compound, symmetry, functional, remark, energy of mixing from NiGa3 and FeGa3 in the P42/mnm structure [meV/atom]
Fe3NiGa12, Amm2, DFT-LDA, doubtful: it includes the strain energy of another functional's geometry, 0.846